Calculated properties

Crystal  Space group  Case  Theory  Remark  Formation energy [eV]
Pd9Nb2Y  I4/mmm  neutral Pd vacancy defect (site 4 of 4), supercell size: 24 atoms, reference: pure elements  r2SCAN+D3(BJ)-ATM  -  2.1
PtTeSe4  -  neutral Pt antisite on the Se site (next to 2 Pt and 1 Te) in a sheet, supercell size: 36 atoms, reference: pure elements  r2SCAN+rVV10  doubtful: it includes the strain energy of another functional's geometry  1.7
ordered Ge0.875Si0.125  P2_1/m  neutral Ge vacancy defect (site 2 of 7), Ge-rich limit, 64-atom supercell  r2SCAN+SOC  doubtful: it includes the strain energy of another functional's geometry  2.7
Al4Co  I4/mmm  neutral C in an interstitial position, Co-rich limit, 25-atom supercell  HSE06  doubtful: it includes the strain energy of another functional's geometry  1.1
Mo2TiWS8  Pmm2  neutral Mo vacancy defect (site 1 of 2), supercell size: 24 atoms, reference: pure elements  r2SCAN+D3(BJ)-ATM+SOC  doubtful: it includes the strain energy of another functional's geometry  6.9
NiAu4Cu3  Pmmm  neutral Cu vacancy (next to 8 Au, 2 Cu and 2 Ni), 32-atom cell, from the pure elements  PBEsol  -  0.7
Ga2Nb5Sb  I4/mcm  neutral C in an interstitial position, supercell size: 32 atoms, reference: pure elements  r2SCAN+SOC  doubtful: it includes the strain energy of another functional's geometry  0.3
InNiGe  F-43m  neutral In vacancy, 24-atom cell, from the pure elements  BEEF-vdW  doubtful: it includes the strain energy of another functional's geometry  1.1
Al9MoNbTa  Cm  neutral Al vacancy defect (next to 8 Al, 2 Nb and 2 Ta), supercell size: 36 atoms, reference: pure elements  PET-OMat-S (machine-learned potential)  -  1.7
indium(I) selenide  P6_3/mmc  neutral In vacancy defect, In-rich limit, 24-atom supercell  PET-OMAD-S (machine-learned potential)  -  0.1
Nb3WMn8  P3m1  neutral Mn vacancy (site 3 of 4), 36-atom cell, from the pure elements  r2SCAN+rVV10  -  2.1
GaBPSb  Cm  neutral B vacancy defect (site 3 of 3), supercell size: 24 atoms, reference: pure elements  PBEsol  -  0.0
ordered In0.5Ga0.5AlS3  C2/c  neutral S vacancy defect (next to 1 Al, 1 Ga and 1 In), supercell size: 40 atoms, reference: pure elements  PBEsol  -  1.9
AlCu3Ti2  P6_3/mmc  neutral Al antisite on the Ti site, supercell size: 36 atoms, reference: pure elements  HSE06  doubtful: it includes the strain energy of another functional's geometry  0.1
IrRh2NiAl4  R-3m  neutral Ni-on-Ir antisite, 32-atom cell, from the pure elements  vdW-DF-cx  doubtful: it includes the strain energy of another functional's geometry  0.7
Sn3AuNa2  P6_3/mmc  neutral Na vacancy defect (16-fold site), supercell size: 24 atoms, reference: pure elements  HSE06  doubtful: it includes the strain energy of another functional's geometry  1.0
ZrCuAl  P-6m2  neutral B interstitial, 36-atom cell, from the pure elements  PET-MAD-S 1.6 (machine-learned potential)  -  -0.1
Mg2BaS3  Immm  neutral S antisite on the Mg site, supercell size: 30 atoms, reference: pure elements  vdW-DF2  -  4.4
Al5InAs6  R3  neutral In antisite on the Al site (site 3 of 3), supercell size: 24 atoms, reference: pure elements  MS0  doubtful: it includes the strain energy of another functional's geometry  1.0
Pb3S2Se  Cm  neutral Pb vacancy (site 4 of 6), 36-atom cell, from the pure elements  PET-OMAD-S (machine-learned potential)  doubtful  1.3
Be2H3BO5  P1  neutral O vacancy (site 2 of 5), 33-atom cell, from the pure elements  SevenNet-l3i5+D3(BJ) (machine-learned potential)  -  7.0
ordered In0.75Al0.25As0.5Sb0.5  Amm2  neutral F in an interstitial position, supercell size: 32 atoms, reference: pure elements  LDA  doubtful: it includes the strain energy of another functional's geometry  -3.5
ZrNi5As  P4/mmm  neutral Ni-on-Zr antisite, 28-atom cell, from the pure elements  PET-OMat-S (machine-learned potential)  -  2.3
HfCo6As4  P-6m2  neutral O interstitial, 33-atom cell, from the pure elements  r2SCAN  doubtful: it includes the strain energy of another functional's geometry  1.3
Ca2MgSbBi  Cmc2_1  neutral Ca antisite on the Mg site, supercell size: 30 atoms, reference: pure elements  vdW-DF3-opt2  doubtful: it includes the strain energy of another functional's geometry  -0.3
Ru2MnAs  Fm-3m  neutral H in an interstitial position, supercell size: 32 atoms, reference: pure elements  PET-OMat-S (machine-learned potential)  -  1.1
Cu4Y4K2Se9  C2/m  neutral K vacancy defect, supercell size: 38 atoms, reference: pure elements  PET-MAD-S 1.6 (machine-learned potential)  -  2.8
D019 Mg3Y  P63/mmc  neutral H interstitial, 24-atom cell, Mg-rich  rSCAN  doubtful: it includes the strain energy of another functional's geometry  -0.6
Al2InN3  Cc  neutral N vacancy defect (site 2 of 3), supercell size: 36 atoms, reference: pure elements  PET-OMat-S (machine-learned potential)  -  3.3
Mo5RuIrAl  Pmm2  neutral Mo-on-Ru antisite, 32-atom cell, from the pure elements  MACE-MPA-0 (machine-learned potential)  -  -0.1
PdPt7Ge3Si5  Pm  neutral Si vacancy defect (site 4 of 5), supercell size: 32 atoms, reference: pure elements  PBEsol  -  1.4
ordered In0.5Al0.5As0.5Sb0.5  P3m1  neutral In antisite on the Al site, supercell size: 36 atoms, reference: pure elements  PBEsol  -  0.3